Computed values

Within r²SCAN, Mg solute at the Σ9 (221)[1-10] STGB in bcc Mo (1.12 at/nm² of solute) (remark: this method missed its lab check) is found to have a segregation energy from its most stable site in bulk Mo (negative if bound) (most stable site) of -0.93 eV.